Q: What does r2SCAN give for AlB6Mg2 [Pbam, no. 55]?
A: The product of resistivity and electron mean free path along the least favourable axis is 53.4 ×10⁻¹⁶ Ω m².

Q: What does r2SCAN give for Rh4IrPt7 [P-3m1]?
A: The product of resistivity and electron mean free path along the least favourable axis is 6.23 ×10⁻¹⁶ Ω m².

Q: What does r2SCAN give for Cr2N (dichromium nitride) [P21/c, no. 14]?
A: The product of resistivity and electron mean free path along the least favourable axis is 172 ×10⁻¹⁶ Ω m².

Task: estimate the r²SCAN+rVV10 result for BiLa2Pt2 [P4/mbm, no. 127].
Answer: product of resistivity and electron mean free path along the least favourable axis 20.7 ×10⁻¹⁶ Ω m²

Q: What does r2SCAN give for As2CaHf [R-3m, no. 166]?
A: The product of resistivity and electron mean free path along the least favourable axis is 94.1 ×10⁻¹⁶ Ω m².

Q: What does r2SCAN give for Pt12Si7Y2 [P-3, no. 147]?
A: The product of resistivity and electron mean free path along the least favourable axis is 53.4 ×10⁻¹⁶ Ω m².

Task: estimate the r2SCAN result for CuGdIr [Imma, no. 74].
Answer: product of resistivity and electron mean free path along the least favourable axis 19.7 ×10⁻¹⁶ Ω m² and transport spin polarization P_t 19 %

Task: estimate the r2SCAN result for Pd9GaSb2 [P4/mmm].
Answer: product of resistivity and electron mean free path along the least favourable axis 34.1 ×10⁻¹⁶ Ω m²